Calculated properties

gaseous SbMe(NEtMe), name: (ethylmethylamido)(methyl)antimony by ωB97M-V//ωB97X-D3(BJ) (remark: not checked against measurements) => IP_ad 6.34 eV
gaseous Zr(GeH3)Cl3, name: trichloro(germyl)zirconium by B2GP-PLYP-D3(BJ)//ωB97X-D3(BJ) (remark: not checked against measurements) => adiabatic IE with rearrangement upon ionization 8.82 eV
gaseous NbCl4(OiPr), name: tetrachloro(isopropoxo)niobium by ωB97M-V//ωB97X-D3(BJ) (remark: not checked against measurements; the ion is at best metastable) => IP_ad 9.52 eV
gaseous CrO2(OH)(OiPr), name: hydroxo(isopropoxo)dioxochromium by ωB97M-V//ωB97X-D3(BJ) (remark: not checked against measurements; the double hybrid and the other functionals disagree; the ion is at best metastable) => IP_ad 9.89 eV
gaseous LaCl3(thf), name: trichloro(tetrahydrofuran)lanthanum by r²SCAN-D4//ωB97X-D3(BJ) (remark: not checked against measurements) => IP_ad 9.23 eV, electron affinity E(optimized neutral) − E(optimized anion) 0.63 eV, VDE (anion) 1.16 eV
gaseous TiCpBr2, name: dibromo(cyclopentadienyl)titanium by CCSD(T)//ωB97X-D3(BJ) (remark: not checked against measurements) => IP_ad 7.51 eV, vertical first electron affinity 1.24 eV, electron affinity E(optimized neutral) − E(optimized anion) 1.54 eV, VDE (anion) 1.80 eV
gaseous Zn(NMe2), name: (dimethylamido)zinc by CCSD(T)//ωB97X-D3(BJ) (remark: not checked against measurements; the ion is at best metastable) => IP_ad 7.38 eV